Crystal	Space group	Case	Theory	Result
Se2S	P21	-3.6% biaxial strain in the (001) plane	HSE06+D3	calculated smallest direct gap 2.427 eV; hole mass (harmonic mean over directions) 1.141 m_e; energy relative to the unstrained cell 3.445 meV/atom; mean in-plane stress, positive in tension -0.503 GPa
aluminium titanate	Pnnm, No. 58	at p = 20 GPa	DFT-HSE06	calculated smallest direct gap 5.719 eV